{"compound": "bare ruthenium(0001)", "system": "reaction [C6H17N2Si]* + Ru(dmbd)(CO)3 → [C6H17N2Si]Ru(dmbd)(CO)2* + CO (Ru(dmbd)(CO)3 = tricarbonyl(2,3-dimethylbutadiene)ruthenium) at a full inhibitor layer of bis(dimethylamino)dimethylsilane (bound by SiMe2(NMe2)2 → SiC6H17N2* + ½ H2; 1.9 per nm²), surface cell area 1.57 nm²", "method": "r2SCAN+rVV10", "remark": "an unconfirmed saddle", "net Bader charge of the reacting N atom at the TS [e]": -1.46, "net Bader charge of the reacting Ru atom at the TS [e]": 0.86, "net Bader charge of the reacting C atom at the TS [e]": 1.06}
{"compound": "bare molybdenum(110)", "system": "reaction [C4H9O3P]H* + MoO2Cl2 → [C4H9O3P]MoOCl2(OH)* at a full inhibitor layer of butylphosphonic acid (bound by BuPO3H2 → PC4H10O3* + ½ H2; 5.9 per nm²), surface cell area 1.54 nm²", "method": "rev-vdW-DF2//r2SCAN+rVV10", "remark": "not checked against measurements; a higher saddle may lie on the way; the adsorbed precursor is ionized, so this holds only at about one per cell", "transition-state energy relative to the adsorbed state [eV]": 3.08}
{"compound": "gas-phase reaction PMe2I → PMe2 + I", "method": "a collision-limit estimate on CCSD(T)//PBE0-D3(BJ)", "remark": "not checked against measurements", "log10 of an upper bound on the high-pressure rate constant in s⁻¹ at 200 °C": -8.3, "log10 of an upper bound on the high-pressure rate constant in s⁻¹ at 300 °C": -4.0, "log10 of an upper bound on the high-pressure rate constant in s⁻¹ at 400 °C": -1.0}
{"compound": "cubic GaAs", "system": "aluminum substituting for gallium, neutral point defects, number density 1·10²⁰ cm⁻³", "method": "HSE06 (partly with r2SCAN force constants) + T-matrix and Boltzmann transport", "remark": "the same calculation in r2SCAN missed its lab check", "mean phonon-defect scattering rate τ⁻¹ at 0.5 THz from the force-constant perturbation VK alone [ns⁻¹]": 0.00021, "mean phonon-defect scattering rate τ⁻¹ at 1 THz from the force-constant perturbation VK alone [ns⁻¹]": 0.0046, "mean phonon-defect scattering rate τ⁻¹ at 1.5 THz from the force-constant perturbation VK alone [ns⁻¹]": 0.038, "mean phonon-defect scattering rate τ⁻¹ at 2 THz from the force-constant perturbation VK alone [ns⁻¹]": 0.37, "mean phonon-defect scattering rate τ⁻¹ at 3 THz from the force-constant perturbation VK alone [ns⁻¹]": 1.0, "mean phonon-defect scattering rate τ⁻¹ at 4 THz from the force-constant perturbation VK alone [ns⁻¹]": 0.054}
{"compound": "acid hydrolysis of the Si–N bond in the silicon nitride cluster model Si(NHSiH₃)₂(OH)-NHSiH₃ by H₃O⁺ in aqueous solution", "system": "3 additional explicit water molecules, 1 M etchant, associative mechanism", "method": "LC-ωPBE-D3(BJ)/SMD//B3LYP-D4", "remark": "this method missed its lab check; ωB97M-V's Si-N barriers are far below those from measured etch rates", "Gibbs free energy of activation ΔG‡ at 25 °C for the greatest climb from the reactants or any previously reached minimum [kJ/mol]": 53.3, "log10 k (Eyring, per bond, k in s⁻¹, 25 °C, 1 M etchant)": 3.4}
{"compound": "CH₂CHCHC_ad → CHCHCHC_ad + H_ad on Al-terminated γ-TiAl (110)", "method": "optB88-vdW//rev-vdW-DF2", "remark": "the same calculation in rev-vdW-DF2 missed its lab check", "activation energy (Ea) relative to the adsorbed reactant state [eV]": 0.62}
{"compound": "surface reaction AlH(CH₃)F_ads → AlHF_ads + CH₃_ads on Al₃Ta(110), Al termination", "method": "harmonic transition-state theory on RPBE//rev-vdW-DF2", "log10(kf/s⁻¹) at 200 °C": 3.4, "log10(kf/s⁻¹) at 300 °C": 5.1, "log10(kf/s⁻¹) at 400 °C": 6.3, "lg(k_rev/s⁻¹) at 300 °C, site-normalised, unit coverages": 10.5, "log10 of the reactive sticking coefficient at 300 °C": -0.8}
{"compound": "a-SiO₂ with an OH site density of 4.1 sites/nm²", "system": "reaction [C6H4N3]* + MoO2Cl2 → Cl* + [C6H4N3]MoO2Cl at a full inhibitor layer of benzotriazole (bound by benzotriazole + OH* → C6H4N3* + H2O; 2.1 per nm²), less one molecule per cell,, surface cell area 1.45 nm²", "method": "rev-vdW-DF2//r2SCAN+rVV10", "remark": "not checked against measurements; one patch of a glass that a learned potential made; the reference layer relaxed to a lower form; the separated products may be too high; the slab has a lower form", "overall energy change of reaction from isolated reactants to isolated products [eV]": 0.80}
{"compound": "amorphous InGaZnO₄ cooled from the melt at 3 K/ps", "system": "Zn atom (neighbours O at 1.92, 2.13 and 2.14 Å; H at 1.64 Å; nearest metal In at 2.95 Å; 1.64 Å from the defect) at an O vacancy holding one H (charge +1; as H on metal; the missing O was bonded to 1 In, 1 Ga and 2 Zn; nearest metals Zn at 1.8 Å, In at 2.2 Å, Zn at 2.3 Å, Zn at 3.0 Å and Ga at 3.1 Å)", "method": "r2SCAN meta-GGA", "remark": "such values missed their lab check; a learned potential made the glass", "QCC C_Q for Zn-67 [MHz]": -29.7, "electric field gradient asymmetry parameter": 0.19}
{"compound": "amorphous InGaZnO_x (In/Ga/Zn molar ratio 2/1/2)", "system": "Ga atom (with a share of the trapped electrons; neighbours O at 1.90, 1.91 and 1.92 Å; nearest metal Ga at 2.57 Å; 1.36 Å from the defect) at an O vacancy (charge 0; the missing O was bonded to 2 Ga and 1 Zn; nearest metals Ga at 1.4 Å, Ga at 1.7 Å, Zn at 2.0 Å, Zn at 3.0 Å and In at 3.2 Å)", "method": "r2SCAN meta-GGA", "remark": "not checked against measurements; a learned potential made the glass; with the core hole its sign may differ", "ΔEB(Ga 1s, initial state) with respect to the pristine-film Ga average [eV]": 0.45, "initial-state Ga 1s core-level binding energy shift relative to the same atom in the defect-free structure [eV]": 0.27}
{"compound": "CoSi₂", "space_group": "No. 225", "system": "freestanding 1.13-nm-thick (110)-oriented thin film, 6-atomic-layer slab, ordered F adsorption on the top side at a coverage of 5 × 10¹⁴ atoms/cm²", "method": "r2SCAN meta-GGA", "remark": "this method missed its lab check on elements' work functions", "electron work function W, mean of the top and bottom sides [eV]": 5.26}
{"compound": "RuAl", "space_group": "No. 221", "system": "freestanding 0.42-nm-thick (110)-oriented thin film, 2-atomic-layer-thick film", "method": "PBEsol + non-self-consistent spin-orbit coupling on rescaled r2SCAN geometries", "N(EF) [states/(eV atom)]": 0.931}
{"compound": "sphalerite-type GaN with 12.5% Be occupancy of the cation sites and a compensating vacancy fraction of 4.17% on the N sites", "system": "0 GPa, Ga₄₂Be₆N₄₆ quasirandom supercell, single configuration", "method": "DFT-LDA", "remark": "not checked against measurements", "energy above the wurtzite phase [meV per formula unit]": 32.4}
{"compound": "transition state in the aqueous cleavage of the Ge-Si bond of GeH2(SiH3)-SiH3 (a cluster model of SiGe) by HF with acetic acid", "system": "3 further explicit waters, etchant at 1 mol/L, its parts already together, direct path with no adduct; at this point: Ge-F forms, Ge-Si breaks and 4 H transfers", "method": "ωB97M-V/SMD//B3LYP-D4", "WBI of the Ge–Si bond to the leaving group": 0.17, "charge of the central Ge in Knizia's intrinsic atomic orbital scheme [e]": 0.62, "IAO charge on the leaving Si [e]": -0.04, "Ge-F Wiberg bond order (forming bond)": 0.49}
{"compound": "H₃PO₄-assisted hydrolysis of the Si–N bond in the silicon nitride cluster model Si(NHSiH₃)(NH₂)₂-NHSiH₃ in aqueous solution", "system": "3 additional explicit water molecules, 1 M etchant, associative mechanism", "method": "LC-ωPBE-D3(BJ)/SMD//B3LYP-D4", "remark": "this method missed its lab check", "ΔG of adduct intermediate IM4 with respect to the separate reactants at 25 °C [kJ/mol]": -27.2, "free energy of intermediate 5 (adduct) at 25 °C with respect to the separated reactants [kJ/mol]": -35.5, "Gibbs energy ΔG of transition state 6 (silicon–nitrogen bond cleavage) at 25 °C referenced to the reactants at infinite separation [kJ/mol]": -21.9, "Gibbs free energy of the product complex relative to the separated reactants at 25 °C [kJ/mol]": -85.4}
{"compound": "clean Si(001)-2×1", "system": "reaction AsH2C(CH3)3(g) → AsHC(CH3)3* + H* (dissociative adsorption) at facing atoms of two dimer rows (bare Si and bare Si), 2.36 nm² cell", "method": "r2SCAN+rVV10", "remark": "not checked against measurements", "pre-reaction adsorption energy (negative = energetically favorable) [eV]": -1.52}
{"compound": "gas-phase reaction e + LaBr → La⁺ + Br + 2e", "method": "ωB97M-V//ωB97X-D3(BJ)", "remark": "not checked against measurements; includes a large, rough spin-orbit shift; a ground state's spin is unsure; spin-contaminated; an atom's spin-orbit lowering may be too small", "thermochemical onset at 0 K [eV]": 9.87}
{"compound": "gas-phase ion-pair formation e⁻ + TiCl(OEt) → Ti(OEt)⁺ + Cl⁻ + e⁻", "method": "CCSD(T)//ωB97X-D3(BJ)", "remark": "not checked against measurements", "thermochemical onset at 0 K [eV]": 7.85}
{"compound": "(1̄11)-oriented monoclinic HfO₂ with a bare surface", "system": "band of the skeletal bend at N bonded to two C and two Hf (mixed with the rock of CH3 bonded to N; the higher in wavenumber of 2 such; one mode per cell) at the reacting site after the step SiMe3(NMe2) → SiMe3* + NMe2*, 1.3 nm² surface cell", "method": "r2SCAN+rVV10", "remark": "the product may have lower forms", "participation of the named motion in the band [%]": 59}
{"compound": "amorphous gallium zinc oxide with an atomic Ga:Zn ratio of 1:1", "system": "Ga atom (bonded to 4 O at 1.84 to 1.98 Å), non-defective cell, melt-quench realization 2", "method": "r2SCAN meta-GGA", "remark": "such values missed their lab check; a learned potential made the glass", "⁷¹Ga C_Q [MHz]": 24.5, "electric field gradient asymmetry parameter": 0.34}
{"compound": "amorphous indium gallium oxide with an atomic In:Ga ratio of 1:1", "system": "36 Ga atoms, non-defective cell, melt-quench realization 1", "method": "r2SCAN meta-GGA", "remark": "not checked against measurements; a learned potential made the glass", "width (standard deviation) of the distribution of initial-state 1s shifts over gallium atoms [eV]": 0.23, "min. Ga 1s ΔEB (initial state, vs. mean) [eV]": -0.48, "highest initial-state Ga 1s binding energy minus the mean for the same atoms [eV]": 0.44}
{"compound": "the gas-phase dissociative ionization e⁻ + MoO2S → MoO2 + S⁺ + 2 e⁻", "method": "CCSD(T)//ωB97X-D3(BJ)", "remark": "not checked against measurements; some of this molecule's thresholds have a large triples correction", "thermochemical onset at 0 K [eV]": 14.52}
{"compound": "Al", "space_group": "No. 225", "system": "O in an interstitial site at the coherent twin boundary with (111) twin plane", "method": "r2SCAN (VASP)", "remark": "not checked against measurements", "ΔE_seg, most favourable site in the fault, negative values favouring segregation [eV]": -0.012}
{"compound": "stack of orthorhombic Hf0.5Zr0.5O2 between W(001) electrodes", "system": "at interface 1", "method": "LAK", "remark": "one small model of the interface; the same calculation in HSE06 failed its lab check on electron barriers", "ΦB,p at the metal/oxide interface [eV]": 3.80}